Simulation summary

Crystal & Space group & Case & Method & Remark & Result \\
\hline
amorphous SiO$_{2}$ with a methylated surface, used as a model of SiOCH, having 2.8 Si-CH$_{3}$ and 1.4 OH per square nanometer & - & reaction Ru(chd)(CO)3 → Ru(chd)(CO)2* + CO (Ru(chd)(CO)3 = tricarbonyl(1,3-cyclohexadiene)ruthenium) at a full inhibitor layer of bis(dimethylamino)dimethylsilane (bound by SiMe2(NMe2)2 + H* → SiC4H12N* + C2H7N; 0.7 per nm²), 1.45 nm² cell & ωB97M-V//r²SCAN+rVV10 & not checked against measurements; one patch of a glass that a learned potential made; the slab may have a lower form & overall reaction energy, separated reactants to separated products 1.05 eV \\
bare W(110) surface & - & reaction Ru(EtCp)2 → Ru(EtCp)* + EtCp* (Ru(EtCp)2 = bis(ethylcyclopentadienyl)ruthenium) at a full inhibitor layer of acetylacetone (enol) (bound by Hacac → C5H7O2* + ½ H2; 2.7 per nm²), 1.48 nm² cell, gas at 10 Pa & transition-state theory on rev-vdW-DF2//r²SCAN+rVV10 & not checked against measurements; a structure isn't fully relaxed; from a constrained structure, not a true saddle; the inhibitors move aside, over an unknown barrier; with estimated vibrations & log10 of the rate constant from the adsorbed state in s⁻¹ at 250 °C -36.1 \\
theta-Al2O3 & C2/m & Mg on Al's site next to interstitial H, in its lowest form at each charge & HSE & the supercell may bias an open shell's anisotropy; not checked against measurements & Fermi level above E$_{V}$ at which the stable charge state changes between +1 and 0, for a hydrostatic volume change of -1.5% 0.151 eV; Fermi level above E$_{V}$ at which the stable charge state changes between +1 and 0, for a hydrostatic volume change of +1.5% 0.197 eV; defect level E(+1/0) − E$_{v}$, (001) biaxial strain of -2% 0.146 eV; defect level E(+1/0) − E$_{v}$, (001) biaxial strain of +2% 0.203 eV; (+1/0) charge transition level above the VBM at -1% strain under uniaxial stress along [100] 0.172 eV; (+1/0) charge transition level above the VBM at +1% strain under uniaxial stress along [100] 0.175 eV \\
a-InGaZnO (In:Ga:Zn = 1:3:6) & - & O atom (bonded to 1 In and 2 Zn; 3.00 Å from the defect) at interstitial H (charge -1; as H on metal; nearest metals Ga at 1.6 Å, Zn at 2.1 Å, In at 2.7 Å, Zn at 3.2 Å and Ga at 3.3 Å) & r²SCAN & not checked against measurements; a learned potential made the glass; usually not the lowest form at this charge; includes a lasting rearrangement of the glass; without the cell's charged background, about 0.2 eV higher per unit of positive charge; with the core hole its sign may differ & initial-state O 1s core-level shift (CLS) from the mean O binding energy in the defect-free film -0.75 eV; initial-state oxygen 1s core-electron binding energy minus that of the same atom without the defect -0.31 eV \\
SiCO glass without hydrogen (carbon content 9 at.%, represented by Si$_{42}$C$_{10}$O$_{64}$) & - & reaction Si-C + H2 → Si-H + H-C of one molecule with one Si-C bond, mean over 3 typical bonds & PBE0-D3(BJ) on r²SCAN+rVV10 geometries & barely checked against measurements; the glass is a bond-switching model; probably about 0.2 eV too low, to judge by coupled cluster on molecules & transition state energy E$_{TS}$ (referenced to the free gas and pristine glass) 3.04 eV; activation energy E$_{a}$ from the lowest-energy pre-reaction state at the bond 2.57 eV \\
perovskite SrTiO$_{3}$ with 1 Ti replaced by Zr in a supercell of 4 formula units & - & (001) film at 0% biaxial strain, space group P1 & r²SCAN+rVV10 & not checked against measurements; for one orientation of the dopants & strain-induced energy change ΔE from the zero-stress state 2.9 meV per formula unit; mean of the two in-plane principal stresses (tension taken as positive) 1.2 GPa \\
a-InGaZnO$_{4}$ model prepared by cooling at 3 K/ps & - & O atom (bonded to 1 In, 1 Ga and 1 Zn; 3.88 Å from the defect) at an O vacancy holding one H (charge +1; as H on metal; the missing O was bonded to 3 In; nearest metals In at 1.9 Å, In at 2.2 Å, In at 2.3 Å, Ga at 2.9 Å and Ga at 3.5 Å) & r²SCAN & not checked against measurements; a learned potential made the glass; without the cell's charged background, about 0.2 eV higher per unit of positive charge; with the core hole its sign may differ & initial-state O 1s core-level shift (CLS) from the mean O binding energy in the defect-free film -0.54 eV; initial-state oxygen 1s core-electron binding energy minus that of the same atom without the defect 0.02 eV \\
otherwise clean Si(001)-2×1 with in-plane strain ε∥ = −3.0% & - & reaction BH2* → BH* + H* (decomposition of an adsorbed fragment; the group's H moves to a surface Si atom that is three or more bonds from its site, and its B atom bonds to a surface Si atom that is two bonds from its site) at the two atoms of one dimer (Si-BH2 and Si-H), 2.22 nm² cell & r²SCAN+rVV10 & the surface rearranged as it relaxed & TS distance between the H and Si atoms that become bonded 1.65 Å; TS distance between the B and Si atoms that become bonded 3.56 Å; TS bond length of the B–H bond that is cleaved 1.91 Å; minimum possible magnitude of the imaginary frequency at the saddle point 724 cm^-1 \\
Ti-doped tetragonal ZrO$_{2}$ (P42/nmc) with 18.8% of the cation sites substituted & - & stress-free, one quasi-random Zr26Ti6O64 cell & r²SCAN+rVV10 & this method missed its lab check; the tetragonal cell is distorted, and is tetragonal only on average & energy relative to the polar orthorhombic Pca2_1 phase -2.6 meV per formula unit \\
an extra Tl atom in organosilicate glass (SiCOH) with two methyl groups to three Si & - & charge +1, mean over cells & r²SCAN & the glass is a bond-switching model & Bader charge of Tl at the migration saddle point 0.85 e; transition-state total magnetic moment for migration 0 μ_B; distance between Tl and the closest neighboring atom in the activated state of migration 2.66 Å; saddle-point strain energy of the amorphous network during migration 0.63 eV \\
reaction Rh(acac)3(g) + 6 chd(g) → Rh(s) + 11/2 C6H6(g) + 6 CH3C(CH2)OH(g) & - & acac: acetylacetonate, chd: 1,3-cyclohexadiene & optB88-vdW//rev-vdW-DF2 & this method missed its lab check, putting depositions too far uphill & electronic energy of reaction -0.75 eV; Gibbs reaction energy at 200 °C, all gases at 1 bar each -4.49 eV; Gibbs reaction energy at 300 °C, all gases at 1 bar each -5.21 eV; Gibbs reaction energy at 400 °C, all gases at 1 bar each -5.94 eV \\
gas-phase NF$_{2}$Br fragmenting into NF$_{2}$ and atomic bromine & - & - & PBE0-D3(BJ)//ωB97X-D3(BJ) & not checked against measurements & 0 K bond dissociation energy 0.95 eV \\
Pd$_{3}$P & No. 62 & r2SCAN structure, axes c < a < b & r²SCAN with spin–orbit coupling + Boltzmann transport with a constant mean free path & the same calculation in r2SCAN missed its lab check & initial slope dρ_H/dB of the ordinary Hall resistivity for B ∥ a at 295 K (negative if electron-like) 0.859 ×10⁻¹⁰ m³/C; 295 K ordinary Hall coeff. (low field, B along b, − for electrons, + for holes) -1.47 ×10⁻¹⁰ m³/C; 295 K low-field ordinary Hall coefficient (B along c, electrons negative, holes positive) 0.070 ×10⁻¹⁰ m³/C; low-field ordinary Hall constant at 295 K, averaged over field directions (positive if hole-like) -0.180 ×10⁻¹⁰ m³/C \\
4H-SiC & P63mc & B on C's site, 4H polytype, charge +1, spin 1, on the quasi-cubic site of C, about Cs symmetry, nucleus: Si with 3 C at 1.86 to 1.89 Å and 1 B at 2.01 Å, 2.01 Å from the atom with the most spin, mean of 2 alike & DD-PBE0 on HSE06 geometries & the ground state is unsure; the isotropic part lacks core polarization & ²⁹Si isotropic hf coupling (A$_{xx}$ + A$_{yy}$ + A$_{zz}$)/3 3.84 MHz; ²⁹Si dipolar hyperfine coupling T (A∥ = a$_{iso}$ + 2T) -8.65 MHz \\
a-Zr$_{2}$Al$_{2}$O$_{7}$ & - & reaction Al-O + HF → Al-F + H-O of one molecule with one Al-O bond, at one 1.74 Å bond picked for a low transition state, with the attacked Al bonded to 4 O, and the leaving O to 2 Al and 1 Zr at angles of 115° and 129° to the bond & PBE0-D3(BJ) on r²SCAN+rVV10 geometries & a learned potential made the glass; the molecule splits at another bond first; the attacked bond doesn't fully break & calculated cell bandgap at the Γ point after the reaction 5.78 eV \\
the aqueous oxidation of the Ge-Si bond of GeH2(SiH3)-SiH3 (a cluster model of SiGe) by HO2⁻ & - & 6 further explicit waters, etchant at 1 mol/L, multistep oxidation & PBE0-D3(BJ)/SMD//B3LYP-D4 & this method missed its lab check & Gibbs free energy of the reactant complex relative to the separated reactants at 25 °C 19.0 kJ mol⁻¹; relative Gibbs energy of TS1 (Si-O formation, 25 °C, separated reactants taken as zero) 38.5 kJ mol⁻¹; free energy of the intermediate before bond cleavage with respect to the isolated reactants at 25 °C 22.4 kJ mol⁻¹; Gibbs energy of the second transition state relative to the separated reactants (Ge-O forms, Ge-Si breaks, O-O breaks and H transfer, 25 °C) 46.1 kJ/mol; G(product complex) − G(separated reactants) at 25 °C -396.8 kJ mol⁻¹ \\